First-principles data

Ti₄O₅ in I4/m / r2SCAN / lattice parameter a 6.595 angstrom / c 4.144 angstrom / theoretical density 5.002 g/cm3 / mean nearest-neighbour distance 2.034 angstrom [lab value: a = 6.632, c = 4.156 Å (tetragonal, phase stable below 720 C, X-ray diffraction)]
Al₃NP₂ in P6₃mc / HSE06 / lattice parameter a 3.609 angstrom / c 17.85 angstrom / theoretical density 2.588 g/cm3 / mean nearest-neighbour distance 2.123 angstrom / minimum first-shell distance around Al 1.881 angstrom / d_max from Al to its first coordination shell 2.361 angstrom